crystal, symmetry, case, theory, remark, result
HF-assisted hydrolysis of the Si–F bond in Si(OSiH3)(OH)2–F (a cluster model of fluorinated SiO2) in aqueous solution, -, "3 extra explicit H2O, [etchant] = 1 M, associative pathway", DLPNO-CCSD(T)/CBS//B3LYP-D4 plus ωB97M-V/SMD solvation, this method missed its lab check, "relative Gibbs energy of the pre-reactive complex (25 °C, separated reactants as zero) 23.5 kJ/mol; relative Gibbs energy of TS1 (Si-O bond forming and H transfer, 25 °C, separated reactants taken as zero) 71.4 kJ/mol; Gibbs energy of the addition intermediate at 25 °C measured from the isolated reactants 65.6 kJ/mol; Gibbs free energy of TS2 (Si–F bond cleavage with H transfer) relative to the separated reactants at 25 °C 89.1 kJ/mol; Gibbs free energy of the product complex relative to the separated reactants at 25 °C 53.8 kJ/mol"
beta-Si3N4, P63/m, "N-on-Si antisite, total spin moment of 0 μB in the -1 charge state and 1 μB in the -2 charge state", r²SCAN, -, configuration coordinate displacement ΔQ for the -1/-2 transition 1.14 amu^½ Å; largest atomic displacement between the -1 and -2 charge states 0.23 Å
electron-impact ion-pair formation from gas-phase Mn(OAc) giving Mn⁺ + OAc⁻, -, -, CCSD(T)//ωB97X-D3(BJ), not checked against measurements, reaction threshold energy from thermochemistry at 0 K 7.98 eV
the aqueous equilibrium [In(NH3)2(H2O)4]³⁺ + NH3 ⇌ [In(NH3)3(H2O)3]³⁺ + H2O, -, -, r2SCAN-D4/SMD//B3LYP-D4 with no outer waters, the same calculation in ωB97M-V/SMD missed its lab check; the method's mean absolute error on like measurements is 8.8 log units, log10 of the association constant at 25 °C 7.1
the reaction Rh(CO)2* → Rh(CO)* + CO* on Rh(111), -, -, rev-vdW-DF2, this method missed its lab check, transition-state energy relative to the adsorbed reactant 0.29 eV
"GaN(0001) 2×2 (N adatoms, H-covered)", -, "reaction H* + H* → H2(g) (recombinative desorption) at an adatom and the nearest rest atom (N-H and Ga-H), 1.05 nm² simulation cell", HSE06-D3(BJ)//r2SCAN+rVV10, not checked against measurements, "E_rxn to fully separated products 3.14 eV; reaction energy ΔE before by-product desorption, products adsorbed 2.95 eV; product desorption energy 0.19 eV"
gas-phase fragmentation of the MoS anion to S⁻ and neutral Mo, -, -, ωB97M-V//ωB97X-D3(BJ), not checked against measurements, ΔE_diss(0 K) 3.07 eV
2-atom Ru cluster on bare C54-TiSi2(001), -, "putative ground state, reactive adsorption included", r2SCAN+rVV10, "may include a change of the surface itself; it reacts with the surface, and a lower structure may well be missing; the thin slab distorts; the surface is metastable, as it has a lower form", shortest Ru-Ru internuclear distance in the cluster 2.86 Å; d_min to surface Si 2.26 Å; net Bader charge of the cluster -2.20 e; Hirshfeld-partitioned net spin moment on the supported cluster 0.0 Bohr magnetons; cluster–substrate binding energy excluding the relaxation of the detached cluster (positive = bound) 12.11 eV
amorphous InGaZnO4 generated with a cooling rate of 3 K/ps, -, "O atom (neighbours Ga at 1.88 Å (which has 4 O), Zn at 1.93 Å (4 O), Zn at 2.08 Å (4 O), Zn at 2.11 Å (4 O); 2.5 Å from the defect) at an O vacancy (charge +2; the missing O was bonded to 1 In, 1 Ga and 2 Zn; nearest metals Zn at 2.1 Å, In at 2.2 Å, Zn at 2.3 Å, Ga at 2.6 Å and Ga at 3.6 Å)", LAK ΔSCF on r2SCAN geometries, "not checked against measurements; a learned potential made the glass; includes a lasting rearrangement of the glass; without the cell's charged background, about 0.2 eV higher per unit of positive charge", XPS chemical shift ΔEb of the O 1s level relative to its mean in the defect-free film 0.07 eV
organosilicate glass (SiCOH) with CH2 as a quarter of its bridges (modelled as Si32C16O48H32), -, "one HF molecule, at one cell's bottleneck, in a ring of 9 Si, 3 C and 6 O atoms, centred 1.52 Å from the nearest atom of the undisturbed glass, closest contact F to H 2.17 Å", r2SCAN+rVV10, not checked against measurements; the glass is a bond-switching model, "permeation activation energy EP (maximum along the most favorable pathway through the glass, measured from the free gas) -0.16 eV; migration energy Em (deepest site to the peak of the lowest-barrier path across the glass) 0.44 eV; change in the permeation barrier due to zero-point motion 0.04 eV"
YAG (Y3Al5O12), Ia-3d, interstitial Cu, r²SCAN, this charge state isn't settled, "Q_Bader(Cu), q = +3 1.28 e"
"vacancy-compensated N-doped ZrO2 (monoclinic, P21/c) with 3.12% N on anion sites and 1.56% vacancies on O sites", -, fully relaxed Zr32O61N2 supercell, r²SCAN, -, "one third of the trace of the static dielectric tensor at fixed strain 20.2; minimum principal value of the static relative permittivity tensor at fixed strain 17.1; median principal value of the static relative permittivity tensor, constant strain 21.2; highest principal static k value at fixed strain 22.2"
diamond cubic Si, Fd-3m, "Se on Si's site, in its lowest form at each charge", r²SCAN, -, "one third of the trace of the isotropic elastic dipole tensor, Tr(P)/3, in the +2 charge state with the Fermi energy at the valence-band edge (positive if the defect expands the lattice) 3.6 eV"
polar orthorhombic (Pca21) HfO2 with Al on 6.25% of the cation sites and compensating vacancies on 1.56% of the O sites, -, "(111) film, εxx = εyy = 0%, single SQS cell (Hf30Al2O63)", r²SCAN, not checked against measurements, "one third of the trace of the static dielectric tensor at fixed strain 23.1; static dielectric constant perpendicular to the film plane at constant strain 24.2; average high-frequency dielectric constant ε∞ 4.60; ε11^S (static, a = long axis) 19.2; static dielectric tensor component ε22 at constant strain 24.2; εc at fixed strain (static, polar axis) 26.0"
bixbyite In2O3, Ia-3, "N on O's site next to N on O's site, in its lowest form at each charge", r²SCAN, not checked against measurements, "V_rel (q = +3, EF = VBM) 14.3 Å3; relaxation volume for q = +3, EF at the CBM 30.5 Å3"
the gas-phase dissociation MgCp(SH) → Mg(SH) + Cp, -, -, CCSD(T)//ωB97X-D3(BJ), not checked against measurements, ΔE_diss(0 K) 3.67 eV